TiAlN₂ (#141), phosphorus trapped by the nitrogen vacancy, P adjacent to 3 Al and 3 Ti / PBEsol on rescaled r2SCAN geometries (remark: not checked against measurements; the small cell strains the interstitial, raising its energy) / interstitial P–vacancy binding energy without zero-point correction (positive = attractive) 5.98 eV / zero-point-corrected vacancy binding energy E_bind of interstitial P (ZPE from r2SCAN, positive when binding is favorable) 5.97 eV
rhodium monosilicide (RhSi) (#62), phosphorus trapped by the silicon vacancy, P adjacent to 6 Rh and 2 Si / RPBE on rescaled r2SCAN geometries (remark: not checked against measurements; the lowest interstitial has a host atom off its site, which may take a high barrier to reach; in the undisturbed crystal it would dissolve less, bind to vacancies more strongly and perhaps move faster) / interstitial P–vacancy binding energy without zero-point correction (positive = attractive) 5.04 eV / zero-point-corrected vacancy binding energy E_bind of interstitial P (ZPE from r2SCAN, positive when binding is favorable) 5.04 eV
trimolybdenum silicide (Mo₃Si) (#223), phosphorus trapped by the molybdenum vacancy, P adjacent to 6 Mo and 3 Si / RPBE on rescaled r2SCAN geometries (remark: not checked against measurements) / interstitial P–vacancy binding energy without zero-point correction (positive = attractive) 5.86 eV / zero-point-corrected vacancy binding energy E_bind of interstitial P (ZPE from r2SCAN, positive when binding is favorable) 5.88 eV
Ru₂Al₃ (#139), phosphorus trapped by the ruthenium vacancy, P coordinated by 4 Ru and 5 Al, one Al displaced from its lattice site onto the Ru sublattice / r2SCAN+rVV10 on rescaled r2SCAN geometries (remark: not checked against measurements) / interstitial P–vacancy binding energy without zero-point correction (positive = attractive) 4.55 eV / zero-point-corrected vacancy binding energy E_bind of interstitial P (ZPE from r2SCAN, positive when binding is favorable) 4.57 eV